Computed values

PET-OMAD-S (machine-learned potential) run on Mg3Pd4Sb (space group R-3m), neutral missing Mg atom (14-fold site), 32-atom cell, from the pure elements finished: defect formation enthalpy ΔH_f = 2.05 eV
vdW-DF-cx run on MoIr, slab cut parallel to the (110) plane, about 10 Å thick ({100} on the underlying cubic axes), with Co for the outermost Ir (remark: doubtful) finished: total magnetic moment per atom = 0.10 μB per atom